The (110) surface of EuS (Fm-3m) (6.1 Å film) was studied in PBEsol, where its average nearest-neighbor distance ⟨d_NN⟩ equals 2.825 Å, its film thickness (nucleus to nucleus) equals 4.001 Å and its minimum atomic pair distance r_min equals 2.806 Å. Hg3SeTe5Zn3 (#157) was studied in PBEsol, where its V/N equals 30 Å^3/atom. A sheet of BiSbSeTe2 was studied in PW91, where its valence band maximum below the vacuum level equals 5.2 eV. HgMgS4Zn2 (#156) was studied in PBE, where its unit cell dimension a equals 3.977 Å and its c-axis length equals 13.15 Å. Within LDA, an AuPd(11-20) slab (#166) (7.0 Å thick layer) is found to have a density of states within about 0.2 eV of the Fermi energy of 0.789 states/eV per atom. A sheet of In2GaSe3 (Cm) (2 layers) was studied in HSE06@PBE (remark: doubtful), where its valence band maximum below the vacuum level equals 5.8 eV. a GeSi(10-10) slab (#186) (d_slab = 6.8 Å, hydrogen termination) was studied in r²SCAN, where its slab thickness between the outermost non-H nuclei equals 5.629 Å and its d_min (non-H atoms only) equals 2.347 Å. Within PBEsol, a neutral Ag vacancy defect (site 2 of 2) in Ag3Mg (#139) (32-atom simulation cell) is found to have a density of states within about 0.4 eV of the Fermi energy of 0.289 states/eV per atom.